Crystal, Symmetry, Case, Method, Remark, Substitution energy E_sub [eV]
ZrB2, P-3m1, "Pd substituting for Zr, 1 in 18", LDA, doubtful: it includes the strain energy of another functional's geometry, 5.29
rhombohedral CdS3Zn2, R3m, "Sb_Zn (site 1 of 2), 1 out of 8", PET-OMat-S (machine-learned potential), -, 2.93
hexagonal AlC2SiTi4, P-6m2, "Ta_Ti (site 1 of 2), 1 out of 16", r2SCAN+D3(BJ), -, 0.32
orthorhombic MgB4 (magnesium tetraboride), Pnma, "N_B (4-fold site), 1 out of 32", r2SCAN+SOC, -, 1.23
tetragonal Ta2Si (ditantalum silicide), I4/mcm, "Mo_Ta, 1 out of 16", MS-PBEl, doubtful: it includes the strain energy of another functional's geometry, 0.40
CdI2-type SiS2, P-3m1, "Zn substituting for Si, 1 in 9", r2SCAN+rVV10, doubtful: it includes the strain energy of another functional's geometry, 2.15
orthorhombic In2MgRu, Cmcm, "Ag_Ru, 1 out of 6", r2SCAN+rVV10, -, 0.02
alpha-quartz GeO2, P3121, "Ir substituting for Ge, 1 in 9", r²SCAN, -, 6.02
Tl2HSI, P4mm, "As substituting for S, 1 in 6", PBEsol, doubtful, 1.82
orthorhombic AgC2N3 (silver dicyanamide), Pnma, "Te_Ag, 1 out of 8", optPBE-vdW, doubtful: it includes the strain energy of another functional's geometry, 1.61
ramsdellite titania, Pnma, "P_O (site 1 of 2), 1 out of 16", PBEsol, -, 6.61
MgCu2O3, Pmmn, "Al substituting for Mg, 1 in 8", PET-MAD-S 1.6 (machine-learned potential), -, -0.94
Ga4NAs2Sb, I-4, "P substituting for N, 1 in 4", optB88-vdW, doubtful: it includes the strain energy of another functional's geometry, -0.20
tetragonal Al2Cu2IrPdTi2, P-4m2, "Au_Pd, 1 out of 4", r2SCAN+rVV10, -, 0.56
hexagonal MoPt3Ru3Ta, P-6m2, "Co_Pt, 1 out of 9", LDA, doubtful: it includes the strain energy of another functional's geometry, 0.50
tetragonal Ga2Te5 (digallium pentatelluride), I4/m, "Hf_Ga, 1 out of 8", LDA, doubtful: it includes the strain energy of another functional's geometry, 0.29
AlN (aluminum nitride), -, "Sb_Al, 1 out of 36", r2SCAN+D3(BJ), -, 7.29
hexagonal CaCu2Ga3, P6/mmm, "Pt_Cu, 1 out of 12", MACE-MPA-0 (machine-learned potential), -, -1.30
Sc3GaN4, C2/m, "Sn substituting for Ga, 1 in 4", HSE06, -, 1.55
γ-titanium aluminide, P4/mmm, "Cu_Ti, 1 out of 16", r²SCAN, -, 0.89
trigonal Ag2CaSe2, P-3m1, "Cd_Ag, 1 out of 12", LDA, doubtful: it includes the strain energy of another functional's geometry, 0.54
tetragonal Ti3WZn2, P4/mmm, "Hg_Zn, 1 out of 8", SG4, doubtful: it includes the strain energy of another functional's geometry, 0.12
rhombohedral O6PtSr3Zn, R-3c, "Rh_Pt, 1 out of 4", PBEsol, -, -0.15
Mg7Ga4, P-6m2, "Pb substituting for Ga (11-fold site), 1 in 12", r²SCAN, -, 0.43
Hf3Zr3CN5, Pmm2, "As substituting for N (site 3 of 5), 1 in 10", OFR2, doubtful: it includes the strain energy of another functional's geometry, 4.66
Mg3Au12In, P4/mmm, "Cd substituting for Au (site 4 of 5), 1 in 24", PBEsol, -, 0.16
tetragonal GeS2 (germanium(IV) sulfide), P42/nmc, "Te_S, 1 out of 16", LDA, -, 1.08
trigonal ordered Sn0.2Si0.8C, P3m1, "Sb_Si (site 1 of 4), 1 out of 16", LDA, doubtful: it includes the strain energy of another functional's geometry, 3.95
tetragonal HfPt9Zn2, P4/mmm, "Au_Pt (site 3 of 4), 1 out of 18", r²SCAN, -, 0.32
trigonal Mg3O14P2Pb3Te, P321, "Si_P, 1 out of 4", r²SCAN, -, 1.61
RbSn2Cl5, Fmmm, "Au substituting for Sn, 1 in 8", r²SCAN, -, 2.39
monoclinic AsS2Sc4Si, P2/m, "Zn_Si, 1 out of 4", HSE06, doubtful: it includes the strain energy of another functional's geometry, 1.73